## otherwise hydrogen-terminated Si(110) surface, reaction SiH2Cl2(g) → SiHCl2* + H* (dissociative adsorption) at two bonded surface atoms (bare Si and bare Si), 1.25 nm² surface cell
transition-state theory on HSE06-D3(BJ)//r²SCAN+rVV10 with a ωB97M-V cluster correction results
remark: r2SCAN+rVV10 missed its lab check on barriers
log10 of the rate coefficient in s⁻¹ for crossing the barrier out of the adsorbed state at 800 °C: 9.8
log10 of the rate coefficient in s⁻¹ for crossing the barrier out of the adsorbed state at 1000 °C: 10.1

## hydroxylated (101) surface of α-cristobalite SiO₂, 4.9 OH nm⁻², all single silanols, reaction La-O-H* + Hf(NMe2)4 → La-O-Hf(NMe2)3* + HNMe2 (next cycle's ligand exchange; following O-H* + LaCp3 → O-La(C5H5)2* + CpH and then O-La(C5H5)2* + H2O → O-La(C5H5)(OH)* + CpH and then O-La(C5H5)(OH)* + H2O → O-La(OH)2* + CpH; the grafted La is bonded to two O and two OH of the surface), 1.63 nm² surface cell
transition-state theory on RPBE//r²SCAN+rVV10 results
remark: r2SCAN+rVV10 missed its lab check on barriers; a barrierless path may exist; a lower path may exist; other bonds change too
log10 of the rate coefficient in s⁻¹ for crossing the barrier out of the adsorbed state at 100 °C: 6.7
log10 of the rate coefficient in s⁻¹ for crossing the barrier out of the adsorbed state at 200 °C: 8.0
log10 of the rate coefficient in s⁻¹ for crossing the barrier out of the adsorbed state at 300 °C: 8.8
log10 of the rate coefficient in s⁻¹ for crossing the barrier out of the adsorbed state at 400 °C: 9.4